First-principles data

Zn₂PdBaSi (space group I4mm) (+3% [110]/[001] shear strain) was studied in hybrid DFT (HSE06) (remark: without LO-TO splitting), where its highest zone-center phonon frequency equals 268 cm-1.